Calculated properties

Br3 Ni1 Rb1 (P6₃/mmc), (101̄0) surface, 12.5 Å film | PBEsol (remark: not the ground state) | electron affinity (EA) 4.0 eV